Calculated properties

crystal & case & theory & remark & quadrupole coupling C_Q of ¹⁷O [MHz] \\
\hline
a-InGaZnO4 & O atom (bonded to 1 Ga and 2 Zn; 3.01 Å from the defect) at interstitial H (charge -1; as H on metal; nearest metals Ga at 1.7 Å, Zn at 1.7 Å, Ga at 3.0 Å, In at 3.3 Å and Ga at 3.4 Å) & LAK on r2SCAN geometries & such values missed their lab check; a learned potential made the glass; the structure isn't a minimum in HSE06; usually not the lowest form at this charge & 4.68 \\